DFT results

pristine (010) facet of Pnma NiSi (smallest lattice constant b), surface Ni atom (bonded to H and 4 Si, and to Si of the adsorbate; 0.1 Å above the adsorbate-free surface's top heavy atom) beside reacted trisilylamine (split into H7NSi3 (on Ni and Si), H (on Si) and H (on Ni)), adsorbate coverage of 0.89 per nm²
functional: RPBE ΔSCF on r2SCAN+rVV10 geometries
remark: its lab check passed, but had no case like this; the thin slab distorts; the surface is metastable, as it has a lower form; other products may be lower
core-level Ni 2p3/2 binding-energy shift (relative to the substrate's own line): -0.48 eV